First-principles data

compound, symmetry, theory, enthalpy of formation [eV/atom]
ErYMgS4, "Imma, No. 74", r²SCAN, -2.2
C5H8N12O5, "P-1, No. 2", r2SCAN+rVV10, -0.1